Simulation summary

At the r²SCAN+rVV10 level, the band of the symmetric Si-Cl stretch of Cl bonded to Si (one mode per cell) at the reacting site after the step O-H* + SiCl4 → O-SiCl3* + HCl on OH-terminated amorphous SiO₂ (4.1 OH nm⁻²) (1.5 nm² cell) (remark: one small patch, and a learned potential made the glass; the product may have lower forms) shows an average bond length for the stretching mode of 2.029 angstrom and a Cartesian harmonic force constant k coupling the two atoms along their bond of 15.6 eV/Å².